DFT results

MoO$_3$ adsorbed on Mo(321), lateral cell area: 1.11 nm²
functional: RPBE//rev-vdW-DF2
remark: not checked against measurements; lies above a mixture of thinner and denser layers in rev-vdW-DF2
average adsorption energy per adsorbate at a coverage of 4.5 nm⁻² (negative if bound): -5.08 eV

AlCl adlayer on Al-terminated Ni$_2$Al$_3$(10$\bar{1}$1), lateral cell area: 1.21 nm²
functional: optB88-vdW//rev-vdW-DF2
remark: not checked against measurements
average adsorption energy per adsorbate at a coverage of 0.8 nm⁻² (negative if bound): -2.19 eV
average adsorption energy per adsorbate at a coverage of 5.8 nm⁻² (negative if bound): -2.03 eV
average adsorption energy per adsorbate at a coverage of 8.3 nm⁻² (negative if bound): -1.92 eV
average adsorption energy per adsorbate at a coverage of 9.9 nm⁻² (negative if bound): -1.79 eV

an adlayer of vtms on Al/Cu-terminated η2-CuAl(001) (axes b < c < a), 1.23 nm² cell, vtms: vinyltrimethylsilane, SiC5H12
functional: RPBE//rev-vdW-DF2
remark: not checked against measurements
average adsorption energy per adsorbate at a coverage of 0.8 nm⁻² (negative if bound): -0.66 eV
average adsorption energy per adsorbate at a coverage of 1.6 nm⁻² (negative if bound): -0.58 eV
average adsorption energy per adsorbate at a coverage of 2.4 nm⁻² (negative if bound): -0.32 eV
average adsorption energy per adsorbate at a coverage of 3.2 nm⁻² (negative if bound): 0.38 eV

NH$_3$ adsorbed on Al/Ru-terminated RuAl(110), lateral cell area: 1.01 nm²
functional: rev-vdW-DF2
remark: not checked against measurements; at best metastable in rev-vdW-DF2
average adsorption energy per adsorbate at a coverage of 6.9 nm⁻² (negative if bound): -0.62 eV